Ca2 Nb1 O6 Sc1 (P2<sub>1</sub>/c) | r²SCANh | calculated least direct gap 4.72 eV | calculated band gap with spin-orbit coupling 4.70 eV | density 4.30 g/cm³ | energy above competing phases -26 meV/atom
Ca4 Nb6 O19 (I23) | HSE06 | calculated least direct gap 3.53 eV
O4 Y2 (C2/m) | r²SCAN | calculated least direct gap 4.60 eV
GaS2 (P-1) | r²SCAN | calculated least direct gap 1.41 eV